| crystal | space group | case | functional | remark | result |
|---|---|---|---|---|---|
| tungsten carbide | P-6m2 | freestanding 3.06-nm-thick (11-20)-oriented thin film, 21-layer slab | PBEsol on rescaled r²SCAN geometries | not checked against measurements | formation energy per atom relative to the parent bulk crystal at 0 K 0.176 eV atom⁻¹; energy relative to bulk, normalised to the nominal surface area (T = 0 K) 4.17 J/m² |
| HZO | Pc | Mg–vacancy complex (MgHf–VO), polar orthorhombic phase, Hf and Zr in alternate (001) planes, charge -1, spin 1/2, on the O site with 2 Hf and 1 Zr at a mean 2.11 Å, about C1 symmetry, nucleus: Zr with 6 O at 2.02 to 2.23 Å, with the most spin | r²SCAN on HSE06 geometries | the isotropic part lacks core polarization; in a test radical the isotropic part was over 25% off the all-electron value | Zr-91 spin-dipolar hyperfine constant A_dip (A∥ = A_iso + 2A_dip) -11.2 MHz |
| amorphous 2:1:3 indium-gallium-zinc oxide | - | O atom (neighbours Ga at 1.81 Å (which has 4 O), Zn at 2.01 Å (4 O), Zn at 2.09 Å (4 O), Zn at 2.13 Å (5 O)), defect-free quenched configuration #5, spectral broadening 1 eV, measured ZnO peak used as the energy calibration standard | r²SCAN with a full core hole | such values missed their lab check; a learned potential made the glass | onset energy of the oxygen K-edge NEXAFS spectrum at the 0.25 Mb level 532.12 eV; O K-edge XAS centroid (528–548 eV) 538.45 eV; 1st peak energy in O K-XANES (of 3 peaks) 534.2 eV; energy position of oxygen K-edge XANES peak 2 of 3 536.0 eV; energy of the 3rd of 3 absorption maxima at the oxygen K edge 538.0 eV |
| amorphous 2:3:1 indium-gallium-zinc oxide | - | Ga atom (bonded to 4 O; 3.50 Å from the defect) at interstitial H (charge +1; as a hydroxyl; nearest metals Ga at 2.4 Å, Ga at 2.5 Å, In at 2.7 Å, Ga at 2.9 Å and Ga at 3.0 Å) | DFT (r2SCAN) | such values missed their lab check; a learned potential made the glass | C_Q (e²qQ/h) of ⁷¹Ga 8.6 MHz; quadrupole asymmetry parameter η 0.28 |